crystal; system; functional; remark; result
amorphous Si28B24N54C8H10 cell representing SiBCN with 8 at.% H; reaction Si-N + HF → Si-F + H-N of one molecule with one Si-N bond, a single 1.67 Å bond taken as typical, Si under attack has 3 Si–N and 1 Si–C bonds, leaving N bridges 3 Si with angles of 124° and 140° to the attacked bond; PBE0-D3(BJ) on r2SCAN+rVV10 geometries; "the same calculation in r2SCAN+rVV10 missed its lab check on reaction energies; the glass is a bond-switching model; other bonds change too; this glass's gap and easiest reactions may be those of defects; the molecule falls apart with no barrier; the attacked bond doesn't fully break"; reaction energy (from the free gas and the empty glass, negative if favourable) 0.11 eV
BNB* dissociation to BN* + B* at the (321) surface of molybdenum; -; optB88-vdW//rev-vdW-DF2; not checked against measurements; reaction energy (each species adsorbed separately) -0.65 eV
the reaction CH3C(CH2)C(CH2)(CH3)O* + O* → CH3C(CH)C(CH2)(CH3)O* + OH* on Ru(0001); -; r2SCAN+rVV10//rev-vdW-DF2; not checked against measurements; reaction energy (each species adsorbed separately) 0.36 eV
splitting of chemisorbed SiHCl2 into adsorbed SiHCl and a chlorine adatom on Si-terminated MoSi2(112) with the tetragonal structure; -; r2SCAN+rVV10//rev-vdW-DF2; not checked against measurements; reaction energy (each species adsorbed separately) -0.44 eV
the reaction Ir(C2H4)(Cp)* → Ir(Cp)* + C2H4* on Al/Ir-terminated IrAl(110); -; r2SCAN+rVV10//rev-vdW-DF2; this method puts whole depositions too far uphill; reaction energy (each species adsorbed separately) -0.42 eV
CFO* dissociation to CF* + O* at the (0001) surface of cobalt; -; optB88-vdW//rev-vdW-DF2; not checked against measurements; reaction energy (each species adsorbed separately) -0.57 eV
amorphous Si3N4, surface groups: 4.3 NH2/nm² + 4.3 NH/nm²; "reaction Mo(C6H6)2 → Mo(C6H6)* + C6H6 at a full inhibitor layer of acetic acid (bound by AcOH + NH2* → C2H3O2* + NH3; 4.3 per nm²), lateral cell area: 1.16 nm²"; rev-vdW-DF2//r2SCAN+rVV10; "not checked against measurements; a structure isn't fully relaxed; its edge-sharing tetrahedra may be unusually reactive; one patch of a glass that a learned potential made; the slab has a lower form"; reaction energy (from the separated reactants to the separated products) 1.33 eV
the reaction Ni(dmap)* → Ni* + dmap* on Al/Ni-terminated NiAl(110); dmap: 1-dimethylamino-2-propoxide; rev-vdW-DF2; this method puts whole depositions too far uphill; reaction energy (each species adsorbed separately) 0.48 eV